Calculated properties

Al3Mg4 in P6/mmm, #191 by r2SCAN → nearest neighbours (Al–Al) 2.68 Å, nearest neighbours (Mg–Mg) 2.77 Å
wolframite-type ReMnO4 in P2/c, #13 by r²SCAN+U → bulk modulus 129 GPa